Q: What does one-shot HSE06 on r2SCAN+rVV10 orbitals and geometries give for a Pca2_1 ZrO2 (001) slab in vacuum (6 cation layers) (polar axis c, 1×2 cell, with 2 × (OH⁻ added on the positive face and H⁺ added on the negative face), doped with 1 Al for Zr and 1 interstitial H per 53 Å² cell, dopants in the outermost cation layer at the polarization's positive face) (remark: not checked against measurements)?
A: The solution energy (taking up corundum and H2O and giving off monoclinic ZrO2) is -0.678 eV per Al.

Q: What does r2SCAN on r2SCAN+rVV10 geometries give for a free-standing (001) film of 6 cation layers cut from monoclinic (P21/c) HfO2 (2×1 cell, bare, doped with 2 Al for Hf and 1 O vacancy per 53 Å² cell, dopants in the second cation layer) (remark: not checked against measurements)?
A: The solution energy (taking up corundum and giving off monoclinic HfO2) is 0.951 eV per Al and the change on doping in the vacuum-level step (face near the dopants minus far face) is -0.10 eV.